{"compound": "Fe2CaSi2", "space_group": "I4/mmm", "system": "uniaxially strained by -1% along [100]", "method": "HSE", "computed energy band gap [eV]": 0.00}